Computed values

## C4H6O2 [#43], at 2 GPa
r2SCAN+D3(BJ) results
theoretical electronic band gap: 5.15 eV

## Pb3Mg4S6Se [#160]
DFT-r2SCAN results
theoretical electronic band gap: 1.06 eV

## SiCl4 [I-43m]
r2SCAN+rVV10 results
theoretical electronic band gap: 6.27 eV

## PbHgBeSe4 [#82]
r2SCAN+D3(BJ) results
theoretical electronic band gap: 0.40 eV